Simulation summary

According to r2SCAN, B2CdO5Sr in C2/c (for T = 600 K) has a lattice thermal conductivity within one 100 nm grain (a) of 1.3 W/(m K), a lattice thermal conductivity within one 100 nm grain (b) of 1.2 W/(m K) and a lattice thermal conductivity within one 100 nm grain (c) of 1.2 W/(m K).